DFT results

VTaZn3O8 [Cmc21, orthorhombic] by HSE06 hybrid DFT => mean interatomic distance between tantalum and its 4 nearest neighbouring atoms 1.853 Å